DFT results

1. (001)-oriented monoclinic HfO2 after surface hydroxylation (7.6 × 10¹⁴ OH/cm² in bridging sites), Zr atom (in C11H24N3Zr; bonded to 3 N and 2 C, and to 2 O of the surface) of reacted ZrCp(NMe2)3 (turned into C11H24N3Zr (with H from the slab, on Hf and O)), surface coverage 0.95 nm⁻²: r²SCAN+rVV10 (remark: other products may be lower) vertical position with respect to the top non-H surface atom prior to adsorption 1.6 angstrom
2. adsorbate-free β-Si3N4(0001), Si atom (bonded to 3 C and N; Si-C 1.86 to 1.88 Å, Si-N 1.88 Å) of intact adsorbed SiMe3(NHSiMe3), surface coverage 0.67 nm⁻²: r²SCAN+rVV10 (remark: the surface is metastable, as it has a lower form; at best metastable, as a reacted form is lower) vertical position with respect to the top non-H surface atom prior to adsorption 2.4 angstrom